First-principles data

crystal & system & method & mean bond length from In to water [Å] & mean number of hydrogen bonds donated to the outer waters & mean number of hydrogen bonds accepted from the outer waters \\
\hline
aqueous species In(H$_{2}$O)$_{6}$³⁺ & octahedral structure, 2S + 1 = 1 & B3LYP-D4/C-PCM with 12 explicit outer waters & 2.201 & 12 & 2.5 \\